r²SCAN+U, of the electrons alone, at long wavelengths run on In3GaTi2O10 (indium gallium titanium oxide) in P2_1 finished: refractive index = 2.240, birefringence = 0.143